Calculations on Pca2₁ ZrO<sub>2</sub> with Y on 6.25% and V on 6.25% of the cation sites (stress-free, one quasi-random Zr28Y2V2O64 cell) with r2SCAN+rVV10 yield an average Z*<sub>Born</sub>(Y) of 4.08 e, an average Z*<sub>Born</sub>(Zr) of 5.41 e, an average Z*<sub>Born</sub>(V) of 5.61 e and an average Z*<sub>Born</sub>(O) of -2.67 e.